| formula | symmetry | system | expt. | method | remark | E_surf [J/m²] |
|---|---|---|---|---|---|---|
| VCoNiSi3(11-20) surface | R3m, no. 160 | 5.7 Å film | - | PW91 | doubtful: it includes the strain energy of another functional's geometry | 2.10 |
| rutile GeO2 | P42/mnm | (110) surface, 15.7 Å film | - | DFT (PBEsol) | - | 1.06 |
| Ru2NiCu(11-20) surface | R-3m, no. 166 | 5.2 Å film | - | PET-OMat-S (machine-learned potential) | - | 2.27 |
| copper gallium sulfide(11-20) surface | P3m1, no. 156 | 5.6 Å film | - | DFT-LDA | doubtful: it includes the strain energy of another functional's geometry | 0.52 |
| cubic tantalum carbide(001) surface | - | 17.9 Å film | TaC (phase not stated): mean surface energy = 1.29 J/m² (1373 K) | DFT-LDA | - | 2.08 |
| Al4PBi2Sb(11-20) surface | P3m1, no. 156 | 8.7 Å film | - | DFT (PBE) | - | 0.31 |
| zirconium silicon sulfide(100) surface | P4/nmm, no. 129 | 3.5 Å film | - | DFT (PBE) | doubtful: it includes the strain energy of another functional's geometry | 1.01 |
| Ti2PtNiSi2(010) surface | P21/m, no. 11 | 3.7 Å film | - | DFT (PBE) | doubtful: it includes the strain energy of another functional's geometry | 2.08 |
| ordered Ge0.5Si0.5O2(010) surface | P21212, no. 18 | 4.7 Å film | - | PET-OMat-S (machine-learned potential) | - | 0.40 |
| In2Al3P3As2(11-20) surface | R3m, no. 160 | 8.1 Å film | - | revPBE+D3(BJ) | doubtful: it includes the strain energy of another functional's geometry | 1.02 |
| ferroelectric lithium tantalate(11-20) surface | R3c, no. 161 | 7.8 Å film | - | r2SCAN+D3(BJ)-ATM | - | 1.70 |
| W2MoSi6(100) surface | C2/m, no. 12 | 17.8 Å film | - | DFT (PBE) | - | 2.38 |
| ReCoP(010) surface | Pnma, no. 62 | 7.6 Å film | - | DFT (PBE) | - | 2.22 |
| Bi2Sb2Se3Te3(010) surface | Cm, no. 8 | 6.3 Å film | - | PET-OMat-S (machine-learned potential) | - | 0.25 |
| Pt3NiSi4 | P21/m | (010) surface, 7.1 Å film | - | DFT (PBEsol) | - | 1.78 |
| YVSi2(010) surface | Pmc21, no. 26 | 5.4 Å film | - | DFT (PBE) | - | 1.38 |